DFT results

Q: What does r2SCAN meta-GGA give for ScZnAl [#71]?
A: The λ_dip (reflectance) is 440 nm and the reflectance at the dip is 38 %.

Task: estimate the r2SCAN meta-GGA result for Hf3IrSi3 [#12].
Answer: Hf 5d orbital occupancy per atom 3.2, DOS-weighted average of E − EF over occupied Hf 5d states -2.73 eV, Ir 5d orbital occupancy per atom 8.1, DOS-weighted average of E − EF over occupied Ir 5d states -3.95 eV, Si 3p orbital occupancy per atom 2.9 and DOS-weighted average of E − EF over occupied Si 3p states -4.26 eV